First-principles data

- CsAuSe3 (001) (C2/c), 10.6-Å-thick slab: PET-MAD-S 1.6 (machine-learned potential) surface formation energy 0.13 J/m^2
- BaMn2PAs (100) (I4mm), 3.8-Å-thick slab: MACE-MPA-0 (machine-learned potential) surface formation energy 1.06 J/m^2